Simulation summary

Within r²SCAN, an O atom (neighbours Zn at 1.89 Å (which has 4 O), In at 2.18 Å (5 O), In at 2.20 Å (5 O), In at 2.24 Å (6 O); 2.63 Å from the defect) at interstitial H (charge -1; as H on metal; nearest metals In at 1.8 Å, In at 2.3 Å, Ga at 3.2 Å, Zn at 3.5 Å and Ga at 3.5 Å) in amorphous InGaZnO4 of low density (5.53 g/cm³) (remark: not checked against measurements; a learned potential made the glass; usually not the lowest form at this charge; without the cell's charged background, about 0.2 eV higher per unit of positive charge; with the core hole its sign may differ) is found to have an O 1s binding energy shift in the initial-state approximation, relative to the O mean in the pristine film of -0.55 eV and an initial-state ΔBE(O 1s) vs. the same atom without the defect of -0.54 eV.